First-principles data

## the gas-phase reaction PH2(tBu) → PH2 + tBu
a collision-limit estimate on CCSD(T)//PBE0-D3(BJ) results
remark: not checked against measurements
log10 of an upper bound on the high-pressure rate constant in s⁻¹ (200 °C): -11.0
log10 of an upper bound on the high-pressure rate constant in s⁻¹ (300 °C): -5.8
log10 of an upper bound on the high-pressure rate constant in s⁻¹ (400 °C): -2.1

## the gas-phase reaction Sn(hmds)2 → Sn(hmds) + hmds, hmds: bis(trimethylsilyl)amido
a collision-limit estimate on PBE0-D3(BJ) results
remark: not checked against measurements
log10 of an upper bound on the high-pressure rate constant in s⁻¹ (200 °C): -12.5
log10 of an upper bound on the high-pressure rate constant in s⁻¹ (300 °C): -6.4
log10 of an upper bound on the high-pressure rate constant in s⁻¹ (400 °C): -2.1

## the gas-phase reaction ZrCl4(NCMe) → ZrCl4 + MeCN, NCMe: acetonitrile
a collision-limit estimate on PBE0-D3(BJ) results
remark: not checked against measurements
log10 of an upper bound on the high-pressure rate constant in s⁻¹ (200 °C): 9.7
log10 of an upper bound on the high-pressure rate constant in s⁻¹ (300 °C): 11.0
log10 of an upper bound on the high-pressure rate constant in s⁻¹ (400 °C): 11.9

## the gas-phase reaction BF3(OMe2) → BF3 + Me2O
a collision-limit estimate on ωB97M-V//PBE0-D3(BJ) results
remark: not checked against measurements
log10 of an upper bound on the high-pressure rate constant in s⁻¹ (200 °C): 11.3
log10 of an upper bound on the high-pressure rate constant in s⁻¹ (300 °C): 12.4

## gas-phase reaction [AlMe2(OiPr)]2 → 2 AlMe2(OiPr)
a collision-limit estimate on ωB97M(2)//PBE0-D3(BJ) results
remark: not checked against measurements
log10 of an upper bound on the high-pressure rate constant in s⁻¹ (200 °C): -6.3
log10 of an upper bound on the high-pressure rate constant in s⁻¹ (300 °C): -1.6
log10 of an upper bound on the high-pressure rate constant in s⁻¹ (400 °C): 1.6

## gas-phase reaction [Sc(NEtMe)3]2 → 2 Sc(NEtMe)3
a collision-limit estimate on ωB97M(2)//PBE0-D3(BJ) results
remark: not checked against measurements
log10 of an upper bound on the high-pressure rate constant in s⁻¹ (200 °C): -7.2
log10 of an upper bound on the high-pressure rate constant in s⁻¹ (300 °C): -2.3
log10 of an upper bound on the high-pressure rate constant in s⁻¹ (400 °C): 1.1

## gas-phase reaction Si(NMe2)3(Me-amd) → Si(NMe2)2(Me-amd) + NMe2, Me-amd: N,N'-dimethylacetamidinato
a collision-limit estimate on ωB97M-V//PBE0-D3(BJ) results
remark: not checked against measurements
log10 of an upper bound on the high-pressure rate constant in s⁻¹ (200 °C): -19.2
log10 of an upper bound on the high-pressure rate constant in s⁻¹ (300 °C): -12.3
log10 of an upper bound on the high-pressure rate constant in s⁻¹ (400 °C): -7.4

## gas-phase reaction [BeBr2]2 → 2 BeBr2
a collision-limit estimate on ωB97M-V//PBE0-D3(BJ) results
remark: not checked against measurements
log10 of an upper bound on the high-pressure rate constant in s⁻¹ (200 °C): 6.3
log10 of an upper bound on the high-pressure rate constant in s⁻¹ (300 °C): 8.2
log10 of an upper bound on the high-pressure rate constant in s⁻¹ (400 °C): 9.6

## gas-phase reaction GeF2(OH)2 → GeF2(OH) + OH
a collision-limit estimate on ωB97M-V//PBE0-D3(BJ) results
remark: not checked against measurements
log10 of an upper bound on the high-pressure rate constant in s⁻¹ (200 °C): -28.8
log10 of an upper bound on the high-pressure rate constant in s⁻¹ (300 °C): -20.5
log10 of an upper bound on the high-pressure rate constant in s⁻¹ (400 °C): -14.8

## gas-phase reaction In(iPr-amd) → In + iPr-amd, iPr-amd: N,N'-diisopropylacetamidinato
a collision-limit estimate on ωB97M-V//PBE0-D3(BJ) results
remark: not checked against measurements; spin-orbit coupling is treated only roughly
log10 of an upper bound on the high-pressure rate constant in s⁻¹ (200 °C): -18.2
log10 of an upper bound on the high-pressure rate constant in s⁻¹ (300 °C): -12.1
log10 of an upper bound on the high-pressure rate constant in s⁻¹ (400 °C): -7.8

## gas-phase reaction CoCp(cod) → CoCp + cod, cod: 1,5-cyclooctadiene
a collision-limit estimate on ωB97M-V//PBE0-D3(BJ) results
remark: not checked against measurements; unsure, as CCSD(T) disagrees
log10 of an upper bound on the high-pressure rate constant in s⁻¹ (200 °C): -4.7
log10 of an upper bound on the high-pressure rate constant in s⁻¹ (300 °C): -0.4
log10 of an upper bound on the high-pressure rate constant in s⁻¹ (400 °C): 2.7

## gas-phase reaction PH2F → PH2 + F
a collision-limit estimate on ωB97M-V//PBE0-D3(BJ) results
remark: not checked against measurements
log10 of an upper bound on the high-pressure rate constant in s⁻¹ (200 °C): -34.9
log10 of an upper bound on the high-pressure rate constant in s⁻¹ (300 °C): -25.8
log10 of an upper bound on the high-pressure rate constant in s⁻¹ (400 °C): -19.5

## gas-phase reaction InMe2(NMe2) → InMe2 + NMe2
a collision-limit estimate on r²SCAN-D4//PBE0-D3(BJ) results
remark: not checked against measurements
log10 of an upper bound on the high-pressure rate constant in s⁻¹ (200 °C): -6.5
log10 of an upper bound on the high-pressure rate constant in s⁻¹ (300 °C): -1.9
log10 of an upper bound on the high-pressure rate constant in s⁻¹ (400 °C): 1.3

## gas-phase reaction BH2(NEtMe) → BH(NEtMe) + H
a collision-limit estimate on ωB97M(2)//PBE0-D3(BJ) results
remark: not checked against measurements
log10 of an upper bound on the high-pressure rate constant in s⁻¹ (200 °C): -32.3
log10 of an upper bound on the high-pressure rate constant in s⁻¹ (300 °C): -23.7
log10 of an upper bound on the high-pressure rate constant in s⁻¹ (400 °C): -17.7

## the gas-phase reaction SbI → Sb + I
a collision-limit estimate on r²SCAN-D4//PBE0-D3(BJ) results
remark: not checked against measurements
log10 of an upper bound on the high-pressure rate constant in s⁻¹ (200 °C): -8.8
log10 of an upper bound on the high-pressure rate constant in s⁻¹ (300 °C): -4.8
log10 of an upper bound on the high-pressure rate constant in s⁻¹ (400 °C): -2.0

## the gas-phase reaction Si(NH2)(OMe)3 → Si(OMe)3 + NH2
a collision-limit estimate on ωB97M(2)//PBE0-D3(BJ) results
remark: not checked against measurements
log10 of an upper bound on the high-pressure rate constant in s⁻¹ (200 °C): -35.3
log10 of an upper bound on the high-pressure rate constant in s⁻¹ (300 °C): -26.0
log10 of an upper bound on the high-pressure rate constant in s⁻¹ (400 °C): -19.4

## the gas-phase reaction Zn(tBu)2 → Zn(tBu) + tBu
a collision-limit estimate on CCSD(T)//PBE0-D3(BJ) results
remark: not checked against measurements
log10 of an upper bound on the high-pressure rate constant in s⁻¹ (200 °C): -8.0
log10 of an upper bound on the high-pressure rate constant in s⁻¹ (300 °C): -3.0
log10 of an upper bound on the high-pressure rate constant in s⁻¹ (400 °C): 0.4

## gas-phase reaction CoCp(CO)(CNMe) → CoCp(CNMe) + CO, CNMe: methyl isocyanide
a collision-limit estimate on ωB97M(2)//PBE0-D3(BJ) results
remark: not checked against measurements; far from the other functionals
log10 of an upper bound on the high-pressure rate constant in s⁻¹ (200 °C): -14.5
log10 of an upper bound on the high-pressure rate constant in s⁻¹ (300 °C): -8.8
log10 of an upper bound on the high-pressure rate constant in s⁻¹ (400 °C): -4.8

## gas-phase reaction Y(NEtMe)3 → Y(NEtMe)2 + NEtMe
a collision-limit estimate on PBE0-D3(BJ) results
remark: not checked against measurements
log10 of an upper bound on the high-pressure rate constant in s⁻¹ (200 °C): -15.8
log10 of an upper bound on the high-pressure rate constant in s⁻¹ (300 °C): -9.4
log10 of an upper bound on the high-pressure rate constant in s⁻¹ (400 °C): -4.9

## gas-phase reaction P(SH)3 → P(SH)2 + SH
a collision-limit estimate on PBE0-D3(BJ) results
remark: not checked against measurements
log10 of an upper bound on the high-pressure rate constant in s⁻¹ (200 °C): -9.7
log10 of an upper bound on the high-pressure rate constant in s⁻¹ (300 °C): -4.9
log10 of an upper bound on the high-pressure rate constant in s⁻¹ (400 °C): -1.5

## gas-phase reaction InH2(NCO) → InH2 + NCO
a collision-limit estimate on r²SCAN-D4//PBE0-D3(BJ) results
remark: not checked against measurements
log10 of an upper bound on the high-pressure rate constant in s⁻¹ (200 °C): -24.6
log10 of an upper bound on the high-pressure rate constant in s⁻¹ (300 °C): -17.2
log10 of an upper bound on the high-pressure rate constant in s⁻¹ (400 °C): -12.1

## the gas-phase reaction PH3 → PH2 + H
a collision-limit estimate on ωB97M-V//PBE0-D3(BJ) results
remark: not checked against measurements
log10 of an upper bound on the high-pressure rate constant in s⁻¹ (200 °C): -21.5
log10 of an upper bound on the high-pressure rate constant in s⁻¹ (300 °C): -14.8
log10 of an upper bound on the high-pressure rate constant in s⁻¹ (400 °C): -10.1

## gas-phase reaction P(NH2)3 → P(NH2)2 + NH2
a collision-limit estimate on ωB97M(2)//PBE0-D3(BJ) results
remark: not checked against measurements
log10 of an upper bound on the high-pressure rate constant in s⁻¹ (200 °C): -19.8
log10 of an upper bound on the high-pressure rate constant in s⁻¹ (300 °C): -13.1
log10 of an upper bound on the high-pressure rate constant in s⁻¹ (400 °C): -8.4

## gas-phase reaction Al(vinyl)Cl2 → AlCl2 + vinyl
a collision-limit estimate on ωB97M-V//PBE0-D3(BJ) results
remark: not checked against measurements
log10 of an upper bound on the high-pressure rate constant in s⁻¹ (200 °C): -24.2
log10 of an upper bound on the high-pressure rate constant in s⁻¹ (300 °C): -16.7
log10 of an upper bound on the high-pressure rate constant in s⁻¹ (400 °C): -11.4